First-principles data

r²SCAN shifted to the HSE06 gap run on orthorhombic Ca2GeS3 in Immm finished: static refractive index n(0) = 2.77, electronic contribution to the dielectric constant = 7.69, refractive index n (λ = 589 nm) = 3.39, birefringence in the long-wavelength limit = 0.495, optical birefringence at 589 nm = 1.539, direct absorption edge (α = 1 μm⁻¹) = 2.34 eV
r²SCAN shifted to the HSE06 gap run on Sr3(PO4)2 in Cmce finished: static refractive index n(0) = 1.62, electronic contribution to the dielectric constant = 2.64, refractive index n (λ = 589 nm) = 1.64, birefringence in the long-wavelength limit = 0.019, optical birefringence at 589 nm = 0.020, Abbe no. = 73